{"formula": "SnSeTe", "case": "sheet", "xc": "rVV10", "density of states within about 0.2 eV of the Fermi level [states/eV per atom]": 0.352}